DFT results

At the HSE level, V_O defect in the interface region of a-Hf0.5Zr0.5O2 on a-SiO2 (0.3 Å into the amorphous Hf0.5Zr0.5O2 from interface 1, total charge 0, reaction: the O vacancy + H2 → 2 H on its cations) (remark: one path at one site in one model; the H2 is bound to the site; the reactants have a lower arrangement; not checked against measurements) shows an EIS relative to neutral site + H2(g) of 0.54 eV.
According to r2SCAN+rVV10, the reaction AsH3(g) + H* → AsH2* + H2(g) (exchange with a surface group; the two bonds swap partners) at a surface Ge atom on H-covered Ge(001)-2×1 (lateral cell area of 2.56 nm²) has a R(As-Ge) in the transition-state geometry, new bond of 3.04 Å, a d(H–H) at the TS (bond formed) of 0.89 Å, a transition-state interatomic distance of the As–H bond broken in the reaction of 1.90 Å, a transition-state interatomic distance of the Ge–H bond broken in the reaction of 1.94 Å and a lower bound on the TS imaginary frequency of 695 cm-1.